We ran HSE06 ΔSCF on r2SCAN+rVV10 geometries on a surface Ga atom (bonded to 4 O, and to F of the adsorbate; 1.9 Å below the adsorbate-free surface's top heavy atom) beside reacted CF2 (split into CF (on Ga and O) and F (on Ga and Zn)) on bare amorphous InGaZnO4 (coverage 0.86 per nm²) (remark: its lab check passed, but had no case like this; one small patch, and a learned potential made the glass; other products may be lower) and found that its ΔBE(Ga 2p3/2) vs. the substrate peak is 0.78 eV.